r2SCAN+rVV10 shifted to the HSE06 gap run on CsAgPb2Cl6 (No. 1) finished: static index of refraction (electronic only) = 1.96, high-frequency relative permittivity = 3.84, refractive index at a wavelength of 589 nm = 2.03, birefringence Δn at long wavelengths = 0.051, Δn(589 nm) = 0.062, Abbe no. = 18
DFT-r2SCAN run on La4CoSnSb (No. 63) finished: total magnetic moment per atom = 0.0 Bohr magnetons per atom
DFT-r2SCAN run on PbBi2MgO6 (No. 146) finished: V/N = 14 Å³/atom
DFT-r2SCAN run on Sc2Pd3Ga2 (No. 12) finished: λ at the reflectance dip = 460 nm, R at the reflectance dip = 43 %